r2SCAN predicts that a Pd$_{Zr}$ center in ferroelectric orthorhombic zirconium(IV) oxide (remark: this charge state isn't settled) has a d$_{min}$(Pd–O), q = -2 of 2.01 angstrom and a Pd displacement from the ideal lattice site, charge state -2 of 0.32 angstrom.